Q: What does r2SCAN+rVV10 give for Rb₃U₂NpTe₆ (rubidium uranium neptunium telluride) (space group C2/m)?
A: The mean net atomic charge of Rb from Bader analysis is 0.78 e, the mean net atomic charge of U from Bader analysis is 1.72 e, the mean net atomic charge of Np from Bader analysis is 1.68 e and the mean net atomic charge of Te from Bader analysis is -1.24 e.

Task: estimate the r2SCAN+rVV10 result for C8H8Br4 (space group P21/c).
Answer: single-crystal elastic constant C11 26.5 GPa, single-crystal elastic constant C12 8.9 GPa, single-crystal elastic constant C13 4.7 GPa, single-crystal elastic constant C22 19.7 GPa, single-crystal elastic constant C23 9.5 GPa and single-crystal elastic constant C33 22.5 GPa